DFT results

AgGaTeS (No. 25) by r2SCAN+rVV10 -> calculated band gap 0.00 eV
Zn-doped CuI (10^15 cm⁻³) grown at 350 °C with an anion share of 0.8 by HSE (33% exact exchange) defect energies in mass action -> log10 of the holes per cm³ 20.27
4H-SiC, doped with 10^17 cm⁻³ Al, grown at 1400 °C with anion share 0.5 and 10^−1 bar of hydrogen, annealed at 1200 °C by VASP (PBEsol) (remark: hydrogen from H2 or its compound with the anion, whichever gives it the lower chemical potential; an upper limit) -> log10 of the compensating charge per cm³ 12
GdPd3P(001) (No. 129) by RPBE -> adsorption energy of N by RPBE 0.31 eV
Sb-doped CdTe (10^16.65 cm⁻³) grown at 800 °C with an anion share of 0.2 by our DFT code (r2SCAN) -> log10 of the holes per cm³ 16.92, log10 of the compensating charge per cm³ 14.48, supersaturation -0.901 eV
KLa2CuTe4 (No. 10) by r²SCAN -> density 5.27 g/cm³, energy above competing phases 40 meV/atom, cohesive energy 4.16 eV/atom
V2CN (No. 194) by r2SCAN+rVV10 -> calculated band gap 0.00 eV
Zr2RePd (No. 225), compare: structure by RPBE -> band gap in RPBE 0.00 eV